fluorinated monoclinic HfO2(-111) surface with 18.3 F atoms per nm², one impact of a neutral 5 eV H atom, incident along the normal, aimed at a point 0.1 Å from the highest Hf atom, on a line that passes 0.54 Å from F 1.8 Å above the top and 0.10 Å from Hf at the top, slab at 0 K
functional: r2SCAN molecular dynamics
remark: the total energy wasn't well conserved; one trajectory, not a mean
greatest recoil energy of any of the slab's O atoms: 0.05 eV
greatest recoil energy of any of the slab's Hf atoms: 0.04 eV
greatest recoil energy of any of the slab's F atoms: 0.46 eV